Simulation summary

a-InGaZnO4 at a low density of 4.75 g/cm³, O atom (bonded to 1 In and 2 Ga; 2.97 Å from the defect) at an O vacancy (charge 0; the missing O was bonded to 1 In and 1 Ga; nearest metals In at 1.6 Å, Ga at 1.6 Å, In at 3.2 Å, Zn at 3.6 Å and Ga at 3.8 Å)
functional: LAK on r²SCAN geometries
remark: such values missed their lab check; a learned potential made the glass
¹⁷O NMR quadrupolar coupling parameter C_Q: 5.78 MHz